First-principles data

Calculations on AgCu3Au3In in P-6m2 (at 9 GPa) with WC yield a calculated band gap of 0.00 eV.

Calculations on Mg2Ti4CN in P-3m1 (-2% uniaxial strain along [0001]) with HSE06 hybrid DFT yield a calculated band gap of 0.00 eV.

With RS-DDH, we obtain for SnGe$_4$SiN$_8$ in I-4 a calculated band gap of 3.28 eV.

Calculations on Ni$_5$PbGe in P4/mmm (in the Pt$_5$PbGe lattice) with HSEsol yield a calculated band gap of 0.00 eV.

With DFT-LDA, we obtain for URuGa5 in P4/mmm a calculated band gap of 0.00 eV.

Calculations on ScBiO$_3$ in Cc ([001] axis strained uniaxially by +1.5%) with MS0 yield a calculated band gap of 2.90 eV.

With HISS, we obtain for Sc$_2$Pd$_3$ZnSi$_4$ in P-4m2 a calculated band gap of 0.00 eV.

Experiment gives SiTe (amorphous) an optical gap of 1.24 eV (mobility edge to mobility edge transition, pump-probe reflectivity). With HSE06 hybrid DFT, we obtain for SiTe in Cm a calculated band gap of 0.89 eV.

Calculations on LiTiNO in Pmmn with DD-RSH-CAM yield a calculated band gap of 2.58 eV.

Calculations on WVSi$_3$C$_5$ in P3m1 with DFT (PBEsol) yield a calculated band gap of 0.00 eV.

With N12-SX, we obtain for Y4Rh3Pt in P4/mmm a calculated band gap of 0.00 eV.

With r²SCAN+rVV10, we obtain for PoBiBr in P3m1 a calculated band gap of 0.94 eV.